We ran HSE06 ΔSCF on r2SCAN+rVV10 geometries on a surface O atom (bonded to Si, and to W of the adsorbate; 0.4 Å below the adsorbate-free surface's top heavy atom; one of 2 alike) beside the adsorbed product of the step O-H* + O-WF5* → (O)2WF4* + HF (earlier: WF6 binds at O-H and loses F as HF) on a-SiO2 functionalized with OH at 4.1 groups/nm² (coverage 0.69 per nm²) (remark: its lab check passed, but had no case like this; one small patch, and a learned potential made the glass; the surface is metastable, as it has a lower form; the product may have lower forms) and found that its core-level O 1s binding energy (from the vacuum level of the adsorbate-free surface, calibrated to one measured line) is 538.22 eV and its core-level O 1s binding-energy shift (relative to the substrate's own line) is 0.05 eV.
We ran HSE06 ΔSCF on r2SCAN+rVV10 geometries on a surface O atom (bonded to 3 Hf, and to W of the adsorbate; 1.1 Å below the adsorbate-free surface's top heavy atom) beside the adsorbed product of the step O-H* + WF6 → O-WF5* + HF on hydroxylated (-111) face of monoclinic-phase HfO2 bearing 2.3 terminal and 2.3 bridging OH groups per square nanometer (coverage 0.76 per nm²) (remark: its lab check passed, but had no case like this; the product may have lower forms) and found that its core-level O 1s binding energy (from the vacuum level of the adsorbate-free surface, calibrated to one measured line) is 536.19 eV and its core-level O 1s binding-energy shift (relative to the substrate's own line) is 1.00 eV.
When bare amorphous Al2O3 is calculated with HSE06 ΔSCF on r2SCAN+rVV10 geometries (remark: one small patch, and a learned potential made the glass), the core-level O 1s binding energy (interior line, about 4 Å deep, from the vacuum level, calibrated to one measured line) is 536.83 eV.